Formula, Space group, Theory, Result
barium trititanate, C2/c, HSE, calculated lowest direct bandgap 4.13 eV; calculated SOC-corrected band gap 4.13 eV
Ti4B2O11, P2/c, HSE, calculated lowest direct bandgap 3.76 eV
Ra3Ga3NbSi2O14, P321, HSE, calculated lowest direct bandgap 5.18 eV
CuBe2GaTe4, I-42m, HSE06+D3, calculated lowest direct bandgap 2.35 eV; calculated SOC-corrected band gap 1.26 eV; mass density 5.80 g/cm³; energy relative to competing phases 19 meV atom⁻¹
Ge3Te2O12, P213, HSE, calculated lowest direct bandgap 4.00 eV; calculated SOC-corrected band gap 3.93 eV; mass density 4.36 g/cm³; energy relative to competing phases 44 meV atom⁻¹
Ba10V6O25, P-6, HSE, calculated lowest direct bandgap 3.62 eV; calculated SOC-corrected band gap 3.60 eV
GeSi2O6, P3_2, HSE, calculated lowest direct bandgap 6.57 eV
Mg11Al2O2(NH)2(CN2)9Cl2, P-3m1, HSE, calculated lowest direct bandgap 0.88 eV